{"compound": "the reaction Zn(C2H5)2* → Zn(C2H5)* + C2H5* on Rh(111) precovered with 9.9 F per nm²", "system": "1.01 nm² cell", "method": "optB88-vdW//rev-vdW-DF2", "remark": "the same calculation in rev-vdW-DF2 missed its lab check on clean surfaces' barriers; only an estimate, as no saddle converged; a reactant or product has no intact minimum", "energy of the transition state relative to the gas-phase reactant [eV]": -3.06}
{"compound": "reaction Ni(dmap)2* → Ni(dmap)* + dmap* on Al/Ni-terminated NiAl(110) precovered with 4.9 C2H5 per nm²", "system": "1.64 nm² cell, dmap: 1-dimethylamino-2-propoxide", "method": "r2SCAN+rVV10//rev-vdW-DF2", "remark": "the same calculation in rev-vdW-DF2 missed its lab check on clean surfaces' barriers; the layer rearranges into a higher form than its reference, and a lower one may exist; any barrier to entering the layer is left out; the saddle is mainly another motion than the bond's breaking; DFT didn't follow the whole path", "energy of the transition state relative to the gas-phase reactant [eV]": -0.14}
{"compound": "dissociation of adsorbed Si3H8 into SiH3SiHSiH3* and H* on Si-terminated Mo5Si3(110)", "method": "rev-vdW-DF2", "remark": "this method missed its lab check; it probably has a faster way to split; a reactant or product has no intact minimum", "energy of the transition state relative to the gas-phase reactant [eV]": -1.07}
{"compound": "dissociation of adsorbed HCOOH into COOH* and H* on Ru(0001) carrying 0.6 p-cymene per nm²", "system": "1.59 nm² cell, cymene: p-cymene", "method": "RPBE//rev-vdW-DF2", "remark": "any barrier to entering the layer is left out", "energy of the transition state relative to the gas-phase reactant [eV]": 0.40}
{"compound": "dissociation of adsorbed CH3CH2I into adsorbed CH2CH2I and H on Mo(110) with 1.7 preadsorbed ethylbenzene molecules per nm²", "system": "1.75 nm² cell, PhEt: ethylbenzene", "method": "optB88-vdW//rev-vdW-DF2", "remark": "the same calculation in rev-vdW-DF2 missed its lab check on clean surfaces' barriers; the layer rearranges into a higher form than its reference, and a lower one may exist; the search may have missed a lower arrangement of the layer; any barrier to entering the layer is left out; the saddle is mainly another motion than the bond's breaking; a reactant or product has no intact minimum; further bonds break past the saddle", "energy of the transition state relative to the gas-phase reactant [eV]": -1.06}
{"compound": "dissociation step N2H4(ad) → 2 NH2(ad) on Ir(211) initially covered with 1.6 × 10¹⁴ acac per cm²", "system": "1.82 nm² cell, acac: acetylacetonate", "method": "optB88-vdW//rev-vdW-DF2", "remark": "the same calculation in rev-vdW-DF2 missed its lab check on clean surfaces' barriers; the layer has a lower arrangement that the search missed; the layer rearranges into a higher form than its reference, and a lower one may exist; the search may have missed a lower arrangement of the layer; any barrier to entering the layer is left out", "energy of the transition state relative to the gas-phase reactant [eV]": -1.86}
{"compound": "the reaction Al(CH3)3* → Al(CH3)2* + CH3* on Al-terminated γ-TiAl(110) precovered with 17.5 F per nm²", "system": "1.37 nm² cell", "method": "RPBE//rev-vdW-DF2", "remark": "the layer has a lower arrangement that the search missed; the barrier may be too high, as the path starts above the reactants' lowest state; the surface itself rearranges; the search may have missed a lower arrangement of the layer; may include a further rebuilding of the surface; any barrier to entering the layer is left out", "energy of the transition state relative to the gas-phase reactant [eV]": 0.66}
{"compound": "the reaction MoF6* → MoF5* + F* on Si-terminated Mo3Si(110) precovered with 5.2 I per nm²", "system": "1.35 nm² cell", "method": "rev-vdW-DF2", "remark": "this method missed its lab check on clean surfaces' barriers; any barrier to entering the layer is left out", "energy of the transition state relative to the gas-phase reactant [eV]": -1.21}
{"compound": "Co(CO)3(NO)* dissociation into Co(CO)3* and NO* on the Co/Si-terminated CoSi2(110) surface", "method": "RPBE//rev-vdW-DF2", "remark": "the saddle has no imaginary mode on a rigid slab; it probably has a faster way to split; the top lies below the separated reactants or products", "energy of the transition state relative to the gas-phase reactant [eV]": -0.95}
{"compound": "the reaction Ti(CH3)Cl3* → Ti(CH3)Cl2* + Cl* on Si-terminated C54-TiSi2(111) precovered with 17.6 Ti per nm²", "system": "1.36 nm² cell", "method": "rev-vdW-DF2", "remark": "this method missed its lab check on clean surfaces' barriers; the program warned about an electronic state", "energy of the transition state relative to the gas-phase reactant [eV]": -5.32}
{"compound": "surface reaction SiH3N(CH3)2* → N(CH3)2* + SiH3* over Si-terminated tetragonal MoSi2(112) pre-covered by 16.9 Si atoms per square nanometre", "system": "A = 1.24 nm²", "method": "r2SCAN+rVV10//rev-vdW-DF2", "remark": "the same calculation in rev-vdW-DF2 missed its lab check on clean surfaces' barriers; the layer has a lower arrangement that the search missed; the surface itself rearranges; the layer rearranges into a lower form than its reference", "energy of the transition state relative to the gas-phase reactant [eV]": -0.79, "energy of the transition state less that on the clean surface, both relative to the gas [eV]": 0.09}
{"compound": "reaction Cu(P(CH3)3)(Cp)* → Cu(P(CH3)3)* + (Cp)* on Al-terminated θ-CuAl2(001) precovered with 16.4 H per nm²", "system": "A = 1.83 nm²", "method": "r2SCAN+rVV10//rev-vdW-DF2", "remark": "the same calculation in rev-vdW-DF2 missed its lab check on clean surfaces' barriers; the saddle has no imaginary mode on a rigid slab; the surface itself rearranges; may include a further rebuilding of the surface; any barrier to entering the layer is left out", "energy of the transition state relative to the gas-phase reactant [eV]": -0.86}
{"compound": "Al(C2H5)3* → Al(C2H5)2* + C2H5* on the Al/Co-terminated CoAl(110) surface with 14.3 preadsorbed Al atoms/nm²", "system": "A = 0.91 nm²", "method": "RPBE//rev-vdW-DF2", "remark": "the saddle has no imaginary mode on a rigid slab; the top lies below the separated reactants or products", "energy of the transition state relative to the gas-phase reactant [eV]": -0.57}
{"compound": "Cl loss from adsorbed Si2Cl6 to give SiCl2SiCl3* and Cl* on the Co/Si termination of CoSi(100) after preadsorption of 3.4 CO/nm²", "system": "A = 1.17 nm²", "method": "rev-vdW-DF2", "remark": "this method missed its lab check on clean surfaces' barriers; any barrier to entering the layer is left out", "energy of the transition state relative to the gas-phase reactant [eV]": -1.03}
{"compound": "SiH2Cl2* → SiHCl2* + H* on Si-terminated PtSi(011) (b < a < c) with 15.8 Si nm⁻² preadsorbed", "system": "A = 1.58 nm²", "method": "RPBE//rev-vdW-DF2", "remark": "the search may have missed a lower arrangement of the layer", "energy of the transition state relative to the gas-phase reactant [eV]": 0.90}
{"compound": "reaction SiH3Cl* → SiH2Cl* + H* on Si-terminated MnP-type RhSi(011) (axes b < a < c) precovered with 4.4 PF3 per nm²", "system": "A = 1.58 nm²", "method": "optB88-vdW//rev-vdW-DF2", "remark": "the same calculation in rev-vdW-DF2 missed its lab check on clean surfaces' barriers; any barrier to entering the layer is left out", "energy of the transition state relative to the gas-phase reactant [eV]": -0.14}